Computed values

Crystal, Symmetry, Case, Functional, Remark, Result
L21 AlCu2Mn, -, "(110) slab, 8.3 Å slab", DFT-r2SCAN, -, E_surf 1.58 J/m2
Ti3Re8Al, P3m1, -, LAK, doubtful: it includes the strain energy of another functional's geometry, ΔH_f -0.27 eV atom⁻¹